DFT results

Cs2SrCl4 in I4/mmm; r2SCAN+rVV10; formation energy -2.57 eV per atom